Computed values

Task: estimate the rev-vdW-DF2 result for FePSe3 (C2/m, monoclinic).
Answer: formation energy -0.2 eV/atom